First-principles data

At the r2SCAN level, hexagonal zinc oxide (P6$_{3}$mc) shows a lattice thermal conductivity in its best direction at 300 K by the Boltzmann equation in r2SCAN of 37.39 W/(m K) and a ratio of the lattice thermal conductivity to the linear expansion at 300 K in r2SCAN of 9.68 MW/m.
At the r2SCAN level, monoclinic zirconia shows a lattice thermal conductivity in its best direction at 300 K by the Boltzmann equation in r2SCAN of 11.65 W/(m K).
According to r2SCAN+rVV10, rhombohedral Cs$_{3}$Rb$_{6}$Tl$_{3}$Re$_{12}$Te$_{29}$Se (R3) has a lattice thermal conductivity in its best direction at 300 K by the Boltzmann equation in r2SCAN of 0.19 W/(m K).
At the r2SCAN level, Tl2Ag2HgZn3As4Se12 (P1) shows a lattice thermal conductivity in its best direction at 300 K by the Boltzmann equation in r2SCAN of 0.37 W/(m K).
At the r2SCAN level, MgZnBr4 (I41cd) (temperature: 300) shows a lattice thermal conductivity in its best direction at 300 K by the Boltzmann equation in r2SCAN of 0.32 W/(m K), a mean lattice thermal conductivity with one isotope of each element at 300 K by the Boltzmann equation in r2SCAN of 0.25 W/(m K), a share of the heat-carrying phonons' scattering that is by four-phonon collisions at 300 K by the Boltzmann equation in r2SCAN of 20.9 %, a free path beyond which half of the heat is carried at 300 K by the Boltzmann equation in r2SCAN of 9.5 nm, a lattice thermal conductivity along a at 300 K by the Boltzmann equation in r2SCAN of 0.22 W/(m K) and a lattice thermal conductivity along b at 300 K by the Boltzmann equation in r2SCAN of 0.22 W/(m K).
At the r2SCAN+rVV10 level, Ba2Sr2P2O (I4/mmm) shows a lattice thermal conductivity in its best direction at 300 K by the Boltzmann equation in r2SCAN of 2.09 W/(m K).
According to r2SCAN, KVMo2Se6 (P-62m) (temperature: 300) has a lattice thermal conductivity in its best direction at 300 K by the Boltzmann equation in r2SCAN of 8.96 W/(m K), a mean lattice thermal conductivity with one isotope of each element at 300 K by the Boltzmann equation in r2SCAN of 6.33 W/(m K), a share of the heat-carrying phonons' scattering that is by four-phonon collisions at 300 K by the Boltzmann equation in r2SCAN of 11.9 %, a free path beyond which half of the heat is carried at 300 K by the Boltzmann equation in r2SCAN of 40.4 nm, a lattice thermal conductivity along a at 300 K by the Boltzmann equation in r2SCAN of 8.96 W/(m K) and a lattice thermal conductivity along b at 300 K by the Boltzmann equation in r2SCAN of 8.96 W/(m K).
At the r2SCAN+rVV10 level, tetragonal K$_{2}$ZnSnTe$_{4}$ (I$\bar{4}$2m) (temperature: 300) shows a lattice thermal conductivity in its best direction at 300 K by the Boltzmann equation in r2SCAN of 2.57 W/(m K), a mean lattice thermal conductivity with one isotope of each element at 300 K by the Boltzmann equation in r2SCAN of 1.57 W/(m K), a share of the heat-carrying phonons' scattering that is by four-phonon collisions at 300 K by the Boltzmann equation in r2SCAN of 11.0 %, a free path beyond which half of the heat is carried at 300 K by the Boltzmann equation in r2SCAN of 21.9 nm, a lattice thermal conductivity along a at 300 K by the Boltzmann equation in r2SCAN of 1.03 W/(m K) and a lattice thermal conductivity along b at 300 K by the Boltzmann equation in r2SCAN of 1.03 W/(m K).
According to r2SCAN, wurtzite BeTe (P63mc) (temperature: 300) has a lattice thermal conductivity in its best direction at 300 K by the Boltzmann equation in r2SCAN of 61.23 W/(m K), a mean lattice thermal conductivity with one isotope of each element at 300 K by the Boltzmann equation in r2SCAN of 118.16 W/(m K), a share of the heat-carrying phonons' scattering that is by four-phonon collisions at 300 K by the Boltzmann equation in r2SCAN of 10.4 %, a free path beyond which half of the heat is carried at 300 K by the Boltzmann equation in r2SCAN of 138.5 nm, a lattice thermal conductivity along a at 300 K by the Boltzmann equation in r2SCAN of 61.23 W/(m K) and a lattice thermal conductivity along b at 300 K by the Boltzmann equation in r2SCAN of 61.23 W/(m K).
According to r2SCAN+rVV10, BeSiS3 (C2221) (temperature: 300) has a lattice thermal conductivity in its best direction at 300 K by the Boltzmann equation in r2SCAN of 27.98 W/(m K), a mean lattice thermal conductivity with one isotope of each element at 300 K by the Boltzmann equation in r2SCAN of 24.81 W/(m K), a share of the heat-carrying phonons' scattering that is by four-phonon collisions at 300 K by the Boltzmann equation in r2SCAN of 4.8 %, a free path beyond which half of the heat is carried at 300 K by the Boltzmann equation in r2SCAN of 97.3 nm, a lattice thermal conductivity along a at 300 K by the Boltzmann equation in r2SCAN of 27.20 W/(m K) and a lattice thermal conductivity along b at 300 K by the Boltzmann equation in r2SCAN of 17.29 W/(m K).
According to r2SCAN, rhombohedral AuAlO$_{2}$ (R$\bar{3}$m) (temperature: 300) has a lattice thermal conductivity in its best direction at 300 K by the Boltzmann equation in r2SCAN of 39.98 W/(m K), a mean lattice thermal conductivity with one isotope of each element at 300 K by the Boltzmann equation in r2SCAN of 38.29 W/(m K), a share of the heat-carrying phonons' scattering that is by four-phonon collisions at 300 K by the Boltzmann equation in r2SCAN of 12.2 %, a free path beyond which half of the heat is carried at 300 K by the Boltzmann equation in r2SCAN of 47.4 nm, a lattice thermal conductivity along a at 300 K by the Boltzmann equation in r2SCAN of 39.98 W/(m K) and a lattice thermal conductivity along b at 300 K by the Boltzmann equation in r2SCAN of 39.98 W/(m K).
At the r2SCAN level, tetragonal MgGa$_{2}$SiP$_{4}$ (I$\bar{4}$2m) (temperature: 300) shows a lattice thermal conductivity in its best direction at 300 K by the Boltzmann equation in r2SCAN of 31.16 W/(m K), a mean lattice thermal conductivity with one isotope of each element at 300 K by the Boltzmann equation in r2SCAN of 30.52 W/(m K), a share of the heat-carrying phonons' scattering that is by four-phonon collisions at 300 K by the Boltzmann equation in r2SCAN of 5.5 %, a free path beyond which half of the heat is carried at 300 K by the Boltzmann equation in r2SCAN of 333.0 nm, a lattice thermal conductivity along a at 300 K by the Boltzmann equation in r2SCAN of 31.16 W/(m K) and a lattice thermal conductivity along b at 300 K by the Boltzmann equation in r2SCAN of 31.16 W/(m K).
According to r2SCAN, orthorhombic Lu$_{4}$HfGe$_{2}$O$_{12}$ (Pmmn) has a lattice thermal conductivity in its best direction at 300 K by the Boltzmann equation in r2SCAN of 14.15 W/(m K).
At the r2SCAN+rVV10 level, tetragonal MgHgCd$_{2}$S$_{4}$ (I$\bar{4}$2m) shows a lattice thermal conductivity in its best direction at 300 K by the Boltzmann equation in r2SCAN of 2.10 W/(m K).
According to r2SCAN, orthorhombic MgBeSiO$_{4}$ (Pnma) (temperature: 300) has a lattice thermal conductivity in its best direction at 300 K by the Boltzmann equation in r2SCAN of 29.41 W/(m K), a mean lattice thermal conductivity with one isotope of each element at 300 K by the Boltzmann equation in r2SCAN of 24.64 W/(m K), a share of the heat-carrying phonons' scattering that is by four-phonon collisions at 300 K by the Boltzmann equation in r2SCAN of 3.0 %, a free path beyond which half of the heat is carried at 300 K by the Boltzmann equation in r2SCAN of 55.0 nm, a lattice thermal conductivity along a at 300 K by the Boltzmann equation in r2SCAN of 15.94 W/(m K) and a lattice thermal conductivity along b at 300 K by the Boltzmann equation in r2SCAN of 29.41 W/(m K).
According to r2SCAN, cubic Zn$_{2}$Ge$_{3}$O$_{8}$ (P4$_{3}$32) has a lattice thermal conductivity in its best direction at 300 K by the Boltzmann equation in r2SCAN of 10.97 W/(m K).
At the r2SCAN level, rhombohedral ordered Ta$_{1.25}$Nb$_{0.75}$O$_{3}$ (R$\bar{3}$) (temperature: 300, grain: 50) shows a lattice thermal conductivity in its best direction at 300 K by the Boltzmann equation in r2SCAN of 11.13 W/(m K), a mean lattice thermal conductivity with one isotope of each element at 300 K by the Boltzmann equation in r2SCAN of 11.05 W/(m K), a share of the heat-carrying phonons' scattering that is by four-phonon collisions at 300 K by the Boltzmann equation in r2SCAN of 1.9 %, a free path beyond which half of the heat is carried at 300 K by the Boltzmann equation in r2SCAN of 167.4 nm, a lattice thermal conductivity along a at 300 K by the Boltzmann equation in r2SCAN of 11.13 W/(m K) and a lattice thermal conductivity along b at 300 K by the Boltzmann equation in r2SCAN of 11.13 W/(m K).
According to r2SCAN, orthorhombic ordered Ge$_{0.75}$Si$_{0.25}$O$_{2}$ (Pmmm) (temperature: 300) has a lattice thermal conductivity in its best direction at 300 K by the Boltzmann equation in r2SCAN of 52.62 W/(m K), a mean lattice thermal conductivity with one isotope of each element at 300 K by the Boltzmann equation in r2SCAN of 40.66 W/(m K), a share of the heat-carrying phonons' scattering that is by four-phonon collisions at 300 K by the Boltzmann equation in r2SCAN of 2.5 %, a free path beyond which half of the heat is carried at 300 K by the Boltzmann equation in r2SCAN of 60.7 nm, a lattice thermal conductivity along a at 300 K by the Boltzmann equation in r2SCAN of 29.89 W/(m K) and a lattice thermal conductivity along b at 300 K by the Boltzmann equation in r2SCAN of 33.88 W/(m K).
At the r2SCAN+rVV10 level, orthorhombic Be$_{3}$TeS$_{2}$ (Cmc2$_{1}$) (temperature: 300) shows a lattice thermal conductivity in its best direction at 300 K by the Boltzmann equation in r2SCAN of 35.72 W/(m K), a mean lattice thermal conductivity with one isotope of each element at 300 K by the Boltzmann equation in r2SCAN of 34.61 W/(m K), a share of the heat-carrying phonons' scattering that is by four-phonon collisions at 300 K by the Boltzmann equation in r2SCAN of 2.9 %, a free path beyond which half of the heat is carried at 300 K by the Boltzmann equation in r2SCAN of 335.2 nm, a lattice thermal conductivity along a at 300 K by the Boltzmann equation in r2SCAN of 28.22 W/(m K) and a lattice thermal conductivity along b at 300 K by the Boltzmann equation in r2SCAN of 30.57 W/(m K).
At the r2SCAN level, BeSiP2 (P-4m2) (temperature: 300) shows a lattice thermal conductivity in its best direction at 300 K by the Boltzmann equation in r2SCAN of 159.80 W/(m K), a mean lattice thermal conductivity with one isotope of each element at 300 K by the Boltzmann equation in r2SCAN of 148.92 W/(m K), a share of the heat-carrying phonons' scattering that is by four-phonon collisions at 300 K by the Boltzmann equation in r2SCAN of 5.8 %, a free path beyond which half of the heat is carried at 300 K by the Boltzmann equation in r2SCAN of 280.3 nm, a lattice thermal conductivity along a at 300 K by the Boltzmann equation in r2SCAN of 159.80 W/(m K) and a lattice thermal conductivity along b at 300 K by the Boltzmann equation in r2SCAN of 159.80 W/(m K).
At the r2SCAN+rVV10 level, hexagonal ordered Sn$_{0.5}$Ge$_{0.5}$Te (P6$_{3}$mc) shows a lattice thermal conductivity in its best direction at 300 K by the Boltzmann equation in r2SCAN of 4.41 W/(m K).
At the r2SCAN level, orthorhombic InSbTe (Pnma) (temperature: 300) shows a lattice thermal conductivity in its best direction at 300 K by the Boltzmann equation in r2SCAN of 6.91 W/(m K), a mean lattice thermal conductivity with one isotope of each element at 300 K by the Boltzmann equation in r2SCAN of 3.68 W/(m K), a share of the heat-carrying phonons' scattering that is by four-phonon collisions at 300 K by the Boltzmann equation in r2SCAN of 12.0 %, a free path beyond which half of the heat is carried at 300 K by the Boltzmann equation in r2SCAN of 39.8 nm, a lattice thermal conductivity along a at 300 K by the Boltzmann equation in r2SCAN of 2.62 W/(m K) and a lattice thermal conductivity along b at 300 K by the Boltzmann equation in r2SCAN of 6.91 W/(m K).
According to r2SCAN, LaOSe (I41/acd) (temperature: 300) has a lattice thermal conductivity in its best direction at 300 K by the Boltzmann equation in r2SCAN of 3.06 W/(m K), a mean lattice thermal conductivity with one isotope of each element at 300 K by the Boltzmann equation in r2SCAN of 2.57 W/(m K), a share of the heat-carrying phonons' scattering that is by four-phonon collisions at 300 K by the Boltzmann equation in r2SCAN of 10.7 %, a free path beyond which half of the heat is carried at 300 K by the Boltzmann equation in r2SCAN of 6.5 nm, a lattice thermal conductivity along a at 300 K by the Boltzmann equation in r2SCAN of 3.06 W/(m K) and a lattice thermal conductivity along b at 300 K by the Boltzmann equation in r2SCAN of 3.06 W/(m K).
At the r2SCAN+rVV10 level, tetragonal CuBe$_{2}$BS$_{4}$ (I$\bar{4}$2m) (temperature: 300) shows a lattice thermal conductivity in its best direction at 300 K by the Boltzmann equation in r2SCAN of 24.60 W/(m K), a mean lattice thermal conductivity with one isotope of each element at 300 K by the Boltzmann equation in r2SCAN of 24.06 W/(m K), a share of the heat-carrying phonons' scattering that is by four-phonon collisions at 300 K by the Boltzmann equation in r2SCAN of 6.5 %, a free path beyond which half of the heat is carried at 300 K by the Boltzmann equation in r2SCAN of 200.6 nm, a lattice thermal conductivity along a at 300 K by the Boltzmann equation in r2SCAN of 23.05 W/(m K) and a lattice thermal conductivity along b at 300 K by the Boltzmann equation in r2SCAN of 23.05 W/(m K).
At the r2SCAN level, Lu3Au3Sb4 (I-43d) (temperature: 300) shows a lattice thermal conductivity in its best direction at 300 K by the Boltzmann equation in r2SCAN of 0.99 W/(m K), a mean lattice thermal conductivity with one isotope of each element at 300 K by the Boltzmann equation in r2SCAN of 1.00 W/(m K), a share of the heat-carrying phonons' scattering that is by four-phonon collisions at 300 K by the Boltzmann equation in r2SCAN of 6.8 %, a free path beyond which half of the heat is carried at 300 K by the Boltzmann equation in r2SCAN of 36.1 nm, a lattice thermal conductivity along a at 300 K by the Boltzmann equation in r2SCAN of 0.99 W/(m K) and a lattice thermal conductivity along b at 300 K by the Boltzmann equation in r2SCAN of 0.99 W/(m K).
At the r2SCAN level, hexagonal Be$_{4}$SeO$_{7}$ (P6$_{3}$mc) (temperature: 300) shows a lattice thermal conductivity in its best direction at 300 K by the Boltzmann equation in r2SCAN of 51.80 W/(m K), a mean lattice thermal conductivity with one isotope of each element at 300 K by the Boltzmann equation in r2SCAN of 50.78 W/(m K), a share of the heat-carrying phonons' scattering that is by four-phonon collisions at 300 K by the Boltzmann equation in r2SCAN of 2.7 %, a free path beyond which half of the heat is carried at 300 K by the Boltzmann equation in r2SCAN of 170.0 nm, a lattice thermal conductivity along a at 300 K by the Boltzmann equation in r2SCAN of 51.80 W/(m K) and a lattice thermal conductivity along b at 300 K by the Boltzmann equation in r2SCAN of 51.80 W/(m K).
According to r2SCAN+rVV10, Tl2BaSnTe4 (P-421c) (temperature: 300) has a lattice thermal conductivity in its best direction at 300 K by the Boltzmann equation in r2SCAN of 0.29 W/(m K), a mean lattice thermal conductivity with one isotope of each element at 300 K by the Boltzmann equation in r2SCAN of 0.28 W/(m K), a share of the heat-carrying phonons' scattering that is by four-phonon collisions at 300 K by the Boltzmann equation in r2SCAN of 15.0 %, a free path beyond which half of the heat is carried at 300 K by the Boltzmann equation in r2SCAN of 2.8 nm, a lattice thermal conductivity along a at 300 K by the Boltzmann equation in r2SCAN of 0.29 W/(m K) and a lattice thermal conductivity along b at 300 K by the Boltzmann equation in r2SCAN of 0.29 W/(m K).
According to r2SCAN, ReIrSi3 (Pbcn) (temperature: 300) has a lattice thermal conductivity in its best direction at 300 K by the Boltzmann equation in r2SCAN of 4.88 W/(m K), a mean lattice thermal conductivity with one isotope of each element at 300 K by the Boltzmann equation in r2SCAN of 4.50 W/(m K), a share of the heat-carrying phonons' scattering that is by four-phonon collisions at 300 K by the Boltzmann equation in r2SCAN of 10.0 %, a free path beyond which half of the heat is carried at 300 K by the Boltzmann equation in r2SCAN of 42.5 nm, a lattice thermal conductivity along a at 300 K by the Boltzmann equation in r2SCAN of 3.90 W/(m K) and a lattice thermal conductivity along b at 300 K by the Boltzmann equation in r2SCAN of 4.57 W/(m K).
According to r2SCAN+rVV10, monoclinic KTlGa$_{2}$Te$_{3}$ (C2/m) has a lattice thermal conductivity in its best direction at 300 K by the Boltzmann equation in r2SCAN of 0.70 W/(m K).
At the r2SCAN level, rhombohedral BeAlAsTe (R3m) (temperature: 300) shows a lattice thermal conductivity in its best direction at 300 K by the Boltzmann equation in r2SCAN of 60.41 W/(m K), a mean lattice thermal conductivity with one isotope of each element at 300 K by the Boltzmann equation in r2SCAN of 64.50 W/(m K), a share of the heat-carrying phonons' scattering that is by four-phonon collisions at 300 K by the Boltzmann equation in r2SCAN of 10.7 %, a free path beyond which half of the heat is carried at 300 K by the Boltzmann equation in r2SCAN of 174.9 nm, a lattice thermal conductivity along a at 300 K by the Boltzmann equation in r2SCAN of 60.41 W/(m K) and a lattice thermal conductivity along b at 300 K by the Boltzmann equation in r2SCAN of 60.41 W/(m K).
At the r2SCAN level, cubic Ba$_{6}$HfO$_{8}$ (Fm$\bar{3}$m) shows a lattice thermal conductivity in its best direction at 300 K by the Boltzmann equation in r2SCAN of 1.84 W/(m K).
At the r2SCAN level, Cs3AlO3 (P21/c) (temperature: 300) shows a lattice thermal conductivity in its best direction at 300 K by the Boltzmann equation in r2SCAN of 0.64 W/(m K), a mean lattice thermal conductivity with one isotope of each element at 300 K by the Boltzmann equation in r2SCAN of 0.51 W/(m K), a share of the heat-carrying phonons' scattering that is by four-phonon collisions at 300 K by the Boltzmann equation in r2SCAN of 18.1 %, a free path beyond which half of the heat is carried at 300 K by the Boltzmann equation in r2SCAN of 3.8 nm, a lattice thermal conductivity along a at 300 K by the Boltzmann equation in r2SCAN of 0.58 W/(m K) and a lattice thermal conductivity along b at 300 K by the Boltzmann equation in r2SCAN of 0.41 W/(m K).